Calculated properties

| Crystal | Symmetry | Theory | Result |
|---|---|---|---|
| Hf-Mn-Co compound Hf$_{2}$MnCo | Fm$\bar{3}$m | r2SCAN meta-GGA | interband ε2 (3 eV) 20; interband ε2 (5 eV) 11 |
| strontium nickel silicide (SrNiSi$_{2}$) | R$\bar{3}$m | r2SCAN meta-GGA | shear modulus 52.9 GPa; Young's modulus 132 GPa; Poisson ratio 0.25; density 4.44 g/cm³; hydrostatic bulk modulus 84.6 GPa; universal anisotropy index 1.3 |